DFT results

1. PdPtAuZn in I4/mmm: HSE06 (remark: doubtful: it includes the strain energy of another functional's geometry) Pd2AuZn–Pt2AuZn mixing energy (P4/mmm endmembers as reference) -4.949 meV/atom
2. La3AgO6 in P2/m: MACE-MPA-0 (machine-learned potential) (remark: without LO-TO splitting) highest phonon wavenumber at q = 0 (without LO–TO splitting) 568 cm^-1
3. rhombohedral ordered In0.5Al0.5Sb in R3m: r²SCAN computed widest DOS gap near the Fermi level EF 0.845 eV, computed ε(lowest unoccupied) − ε(highest occupied) 0.845 eV
4. tetragonal Ag4Se5Sn in I4/m, (001) facet, slab thickness = 10.9 Å: LDA (remark: doubtful: it includes the strain energy of another functional's geometry) specific surface energy 0.50 J/m^2
5. trigonal AsGa5InSb5 in P3m1, neutral antimony-on-gallium antisite (SbGa) (site 5 of 5), pure-element reservoirs, 36-atom supercell: LDA (remark: doubtful: it includes the strain energy of another functional's geometry) E_f 1.57 eV
6. tetragonal Cu2PS4 in I-42m, (101) facet, slab thickness = 13.8 Å: r²SCAN density of states within about 0.2 eV of the Fermi energy 0.880 states/eV per atom
7. 1T-NbS2, silicon at the sulfur position (SiS), 2.78% Si doping: r2SCAN+D3(BJ) lattice parameter along the a axis 3.371 Å, unit-cell parameter c 5.799 Å, average bond length at the dopant site (3 nearest neighbors) 2.571 Å, relative change in mean atomic volume -1.333 %
8. orthorhombic ordered In0.875Ga0.125P0.25As0.75 in Pmm2, neutral arsenic vacancy (VAs) (site 3 of 4), 32-atom simulation cell: PBEsol (remark: doubtful) total spin moment ms of the cell 0.481 μB, largest atomic spin magnetic moment 0.048 μB
9. TaVWSi6 in Fmm2: rMS-RPBEl density of states within about 0.2 eV of the Fermi energy 0.302 states/eV per atom
10. monoclinic Pb4SSe4Sn in C2/m: r²SCAN shortest interatomic contact 3.007 Å
11. monoclinic ordered Hf0.5Ti0.5SeTe in Cm: PBEsol (remark: doubtful: it includes the strain energy of another functional's geometry) ΔEf -1.01 eV per atom
12. InO4V-V, arsenic at the oxygen position (As_O) (2-fold site), 1 out of 16: MS-PBEl total spin moment ms of the cell 1 μB, largest atomic spin magnetic moment 0.957 μB